We ran r2SCAN+rVV10//rev-vdW-DF2 on solid Zr(C5Me5)(BH4)3 (2 formula units per primitive cell of the P1̄ molecular crystal) (remark: the same calculation in rev-vdW-DF2 missed its lab check on differences between like compounds) and found that its static sublimation energy without vibrational contributions is 104.2 kJ mol⁻¹ and its enthalpy of sublimation at 298 K, estimated as the static sublimation energy minus 2RT is 99.3 kJ mol⁻¹. When Ba-substituted perovskite SrTiO₃ (4 Ba on Sr sites per 8 formula units) (one quasi-random cell, (001) film at -3% biaxial strain, space group P42mc, pseudocubic axes a ≤ b) is calculated with r2SCAN+rVV10 (remark: not checked against measurements; for one orientation of the dopants), the length of lattice vector a is 3.832 angstrom, the unit cell parameter b is 3.832 angstrom, the lattice constant c is 4.152 angstrom, the V per formula unit is 60.96 Å³ and the mean angle subtended at a shared anion by adjacent octahedral cations is 169.7 °. When an O atom (bonded to 2 In and 1 Ga; to 2 In, 1 Ga and 1 Zn without the defect; 3.49 Å from the defect) at interstitial H (charge -1; as a hydroxyl; nearest metals Ga at 2.6 Å, Ga at 2.6 Å, Zn at 3.1 Å, Zn at 3.1 Å and Zn at 3.2 Å) in amorphous InGaZnO₄ quenched at 3 K/ps is calculated with LAK on r2SCAN geometries (remark: such values missed their lab check; a learned potential made the glass; metals trap two of the electrons, and in HSE06 such forms are almost never as stable as charge +1; includes a lasting rearrangement of the glass), the electric quadrupole coupling constant C_Q of the O-17 nucleus is 2.30 MHz. When the reaction [Ru(H₂O)₆]²⁺ + C₂H₃O₂⁻ ⇌ [Ru(C₂H₃O₂)(H₂O)₅]⁺ + H₂O in aqueous solution (ligand, in any protonation state: acetate) is calculated with r2SCAN-D4/SMD//B3LYP-D4 with 12 explicit outer waters (remark: the same calculation in ωB97M-V/SMD missed its lab check; the method's mean absolute error on like measurements is 1.9 log units; a structure keeps a stray imaginary mode), the common logarithm of the equilibrium binding constant at 25 °C is 4.1. When Cd diffusion in fcc Cu (bulk) is calculated with RPBE (remark: the same calculation in r2SCAN missed its lab check), the E_m of the substitutional Cd–Cu vacancy pair is 0.70 eV. We ran LC-ωPBE-D3(BJ)/SMD//B3LYP-D4 on HCl attack on a Ga(OH)₂(H₂O)-PH₂ cluster representing GaP with Ga–P bond rupture in aqueous medium (3 additional explicit water molecules, 1 M preassociated etchant, incoming ligand binds to the metal first) (remark: this method missed its lab check; the metal has fewer neighbors than in many solids, so may react far more easily than its film; the metal may hold too few waters; ωB97M-V's barriers on metals are below measured ones) and found that its activation free energy at 25 °C (largest rise from the reactants or any earlier minimum) is 61.2 kJ mol⁻¹ and its decadic logarithm of the Eyring–Polanyi rate per bond in s⁻¹ at 25 °C with the pre-formed etchant complex at 1 mol dm⁻³ is 2.1. We ran r2SCAN+rVV10 on the etch step *ReBr + *Br → ReBr2(g) (the Re is an adatom, and takes Br from the terrace) on (0001) surface of rhenium carrying 3.8 Br per nm² on the terrace (surface area of 1.05 nm² per cell) (remark: not checked against measurements; the open-shell product is less sure) and found that its reaction energy including product desorption is 6.06 eV, its ΔE_des of the gaseous product is 5.64 eV and its E_des (from the most stable adsorbed form found) is 6.14 eV. We ran transition-state theory on r2SCAN+rVV10 with RPBE's prefactor on an isolated Cu adatom on Co(0001) with 25% Sb in the top layer (remark: not checked against measurements; the added element's arrangement is assumed; the prefactor is assumed, and may be tenfold off) and found that its site-exchange rate per path with a top-layer atom, 25 °C is 0.00029 s⁻¹, its site-exchange rate per path with a top-layer atom, 100 °C is 0.43 s⁻¹, its site-exchange rate per path with a top-layer atom, 250 °C is 1800 s⁻¹ and its site-exchange rate per path with a top-layer atom, 400 °C is 180000 s⁻¹.